First-principles data

We ran DFT (r2SCAN) on the point defect Ge$_{\mathrm{Si}}$ (next to 1 Rh, 1 Si and 7 Y) in Y$_3$RhSi$_3$ (space group #2) (site fraction 1/12) and found that its average DOS within approximately ±0.4 eV of the Fermi level is 0.543 states/eV per atom. We ran BLYP on the point defect Na$_{\mathrm{Sr}}$ in SrLaPd$_2$As$_2$ (space group #164) (site fraction 1/4) (remark: doubtful) and found that its average DOS within approximately ±0.4 eV of the Fermi level is 0.375 states/eV per atom. We ran DFT (r2SCAN) on Pt$_3$Cu$_4$Sn (space group #2) and found that its average DOS within approximately ±0.4 eV of the Fermi level is 0.322 states/eV per atom. When the point defect In$_{\mathrm{Ge}}$ (site 1 of 3) in RhGe$_4$ (space group #152) (site fraction 1/24) is calculated with HSE12s, the average DOS within approximately ±0.4 eV of the Fermi level is 0.218 states/eV per atom. We ran DFT (r2SCAN) on the point defect Sc$_{\mathrm{Ti}}$ in L12 TiRh$_3$ (site fraction 1/8) and found that its average DOS within approximately ±0.4 eV of the Fermi level is 0.851 states/eV per atom. We ran GFN1-xTB (tight binding) on the point defect Cd$_{\mathrm{Pt}}$ in sudovikovite (PtSe$_2$) (site fraction 1/9) and found that its average DOS within approximately ±0.4 eV of the Fermi level is 0.457 states/eV per atom. We ran DFT (r2SCAN) on the point defect Zn$_{\mathrm{Hf}}$ in NaCl-type HfC (site fraction 1/16) and found that its average DOS within approximately ±0.4 eV of the Fermi level is 0.214 states/eV per atom. When the point defect Pt$_{\mathrm{Ir}}$ in Ba$_2$IrBiN (space group #123) (site fraction 1/6) is calculated with DFT (PBEsol), the average DOS within approximately ±0.4 eV of the Fermi level is 0.407 states/eV per atom. We ran DFT (r2SCAN) on KZn4Bi3 (space group No. 166) and found that its average DOS within approximately ±0.4 eV of the Fermi level is 0.161 states/eV per atom. We ran SG4 on the neutral point defect V$_{\mathrm{Ti}}$ in TiNi$_9$Si$_2$ (space group #123) (simulation box of 48 atoms) and found that its average DOS within approximately ±0.4 eV of the Fermi level is 0.829 states/eV per atom. We ran HSEsol on La$_2$TiZnAs$_2$O$_2$ (space group #115) and found that its average DOS within approximately ±0.4 eV of the Fermi level is 0.351 states/eV per atom. We ran rev-vdW-DF2 on the neutral point defect La$_{\mathrm{Pt}}$ (site 1 of 2) in La$_5$Pt$_2$Sn (space group #69) (simulation box of 32 atoms) and found that its average DOS within approximately ±0.4 eV of the Fermi level is 1.042 states/eV per atom. When Mn2Sn3O8 (space group C2/m) is calculated with DFT (PBEsol), the average DOS within approximately ±0.4 eV of the Fermi level is 0.078 states/eV per atom, the DOS spin polarization near E$_F$ is 87.99 % and the maximum local spin moment is 4.145 μB. We ran hybrid DFT (HSE06) on Mg$_3$Sc$_9$O$_2$ (space group #164) and found that its average DOS within approximately ±0.4 eV of the Fermi level is 0.665 states/eV per atom. When Hf3Ta2Ga3 (space group P-31m) is calculated with hybrid DFT (HSE06), the average DOS within approximately ±0.4 eV of the Fermi level is 0.350 states/eV per atom. When the point defect Si$_{\mathrm{In}}$ in MgZr$_4$InC$_2$ (space group #187) (site fraction 1/4) is calculated with DFT (r2SCAN), the average DOS within approximately ±0.4 eV of the Fermi level is 0.499 states/eV per atom. When the point defect Ir$_{\mathrm{Ru}}$ (14-fold site) in CaNb$_2$Ru$_3$ (space group #123) (site fraction 1/12) is calculated with hybrid DFT (HSE06), the average DOS within approximately ±0.4 eV of the Fermi level is 0.512 states/eV per atom. We ran WC on the point defect Ga$_{\mathrm{Al}}$ (next to 4 Al, 2 Nb, 4 Ni and 4 Ru) in NbRu$_2$NiAl$_2$ (space group #38) (doped with 25% gallium) and found that its average DOS within approximately ±0.4 eV of the Fermi level is 0.561 states/eV per atom. When Zr substituting for Hf (site 1 of 3) in Hf5Zn (space group Cmmm) (1 in 30) is calculated with DFT (PBEsol), the average DOS within approximately ±0.4 eV of the Fermi level is 1.014 states/eV per atom. We ran r2SCAN+rVV10 on NbRhNi$_8$Al$_2$ (space group #123) and found that its average DOS within approximately ±0.4 eV of the Fermi level is 0.814 states/eV per atom. We ran DFT (r2SCAN) on HfTi5Nb2N8 (space group I4/mmm) and found that its average DOS within approximately ±0.4 eV of the Fermi level is 0.446 states/eV per atom. We ran DFT (PBEsol) on the neutral point defect H$_{\mathrm{i}}$ in Ti$_3$VGe$_4$Si$_4$ (space group #5) (simulation box of 36 atoms) and found that its average DOS within approximately ±0.4 eV of the Fermi level is 0.340 states/eV per atom. We ran DFT (PBEsol) on BaAs (space group #2) and found that its average DOS within approximately ±0.4 eV of the Fermi level is 0.236 states/eV per atom. We ran DFT (PBEsol) on Rh$_2$PdSn (space group #139) and found that its average DOS within approximately ±0.4 eV of the Fermi level is 1.099 states/eV per atom. When the point defect Si$_{\mathrm{Al}}$ (14-fold site) in ScTiCu$_4$Al$_2$ (space group #123) (site fraction 1/8) is calculated with DFT-LDA, the average DOS within approximately ±0.4 eV of the Fermi level is 0.318 states/eV per atom. When a neutral Mg-on-Zn antisite (8-fold site) in BaMg6Zn4 (space group P-6m2) (33-atom cell) is calculated with r2SCAN+D3(BJ), the average DOS within approximately ±0.4 eV of the Fermi level is 0.388 states/eV per atom. We ran SCAN+rVV10 on Ag2InSe2S (space group Cc) and found that its average DOS within approximately ±0.4 eV of the Fermi level is 0.516 states/eV per atom. We ran r2SCAN+D3(BJ) on Ti$_2$CuAl$_3$ (space group #194) and found that its average DOS within approximately ±0.4 eV of the Fermi level is 0.531 states/eV per atom, its DOS spin polarization near E$_F$ is -32.08 % and its maximum local spin moment is 0.743 μB. When the point defect C$_{\mathrm{B}}$ (9-fold site) in V$_2$MoB$_4$ (space group #71) (site fraction 1/20) is calculated with DFT (r2SCAN), the average DOS within approximately ±0.4 eV of the Fermi level is 0.400 states/eV per atom. We ran DFT (PBEsol) on a neutral In-on-Pt antisite (8-fold site) in BaPt4In6 (space group P-6m2) (33-atom cell) and found that its average DOS within approximately ±0.4 eV of the Fermi level is 0.353 states/eV per atom. When Cu$_2$GeTe$_3$ (space group #8) is calculated with DFT-LDA, the average DOS within approximately ±0.4 eV of the Fermi level is 0.268 states/eV per atom. We ran DFT (PBEsol) on the point defect Cu$_{\mathrm{Ni}}$ in Sc$_3$Ni$_4$Ge$_2$Si$_2$ (space group #71) (doped with 12.5% copper) and found that its average DOS within approximately ±0.4 eV of the Fermi level is 0.503 states/eV per atom.